Computed values

Formula  Symmetry  Case  Method  Remark  Result
MoCuAl4(101) surface  P4/mmm, #123  thickness t = 16.9 Å  HSE06  -  DOS near E_F (about ±0.2 eV) 0.455 states/eV per atom
NbIr4Al5(110) surface  P4/mmm, #123  thickness t = 4.2 Å  PBEsol  -  DOS near E_F (about ±0.2 eV) 0.636 states/eV per atom
ZrTi3MoC4  Cm, #8  -  MACE-MPA-0 (machine-learned potential)  -  atomic volume 11.9 Å^3/atom
BaSr2Te2S  C2/c, #15  -  GAM  -  atomic volume 38.1 Å^3/atom
ZrCuGe  Pnma  (001) surface, 11.0 Å film  HISS  -  DOS near E_F (about ±0.2 eV) 0.385 states/eV per atom
NiGaO3(110) surface  R-3, #148  thickness t = 8.0 Å  HSE03  -  largest local spin magnetic moment μ_spin 0.982 μ_B
Ta3Nb2C2N3  P3m1, #156  ruthenium incorporated on the tantalum sublattice (site 1 of 3), 1 of 12 replaced  r²SCAN+SOC  -  DOS near E_F (about ±0.4 eV) 0.324 states/eV per atom
WP2  Cmc21  Sr substituting for W, 1 in 12  HSE06  -  DOS near E_F (about ±0.4 eV) 0.175 states/eV per atom
ordered GaTe0.5Se0.125S0.375  Pm, #6  -  r²SCAN+D3(BJ)  -  lattice parameter a 6.655 Å; lattice parameter b 3.862 Å; lattice constant c 16.50 Å
Pt3CuAl2  P4/mmm  (110) surface, 4.0 Å film  HSE06  doubtful: it includes the strain energy of another functional's geometry  γ_surf 1.62 J/m²
BaAuSn3  I4mm  (100) surface, 5.0 Å film  PBEsol  -  γ_surf 0.56 J/m²
Ca3VN3  Cmcm  Cr substituting for V, 1 in 4  r2SCAN  -  substitution energy E_sub 1.22 eV